Calculated properties

Co2Sb2O5 [P1]
functional: r²SCAN+U+rVV10
volume: 15.6 Å³ per atom

CoMnLiGe [F-43m, cubic]
functional: r²SCAN
bulk modulus: 111 GPa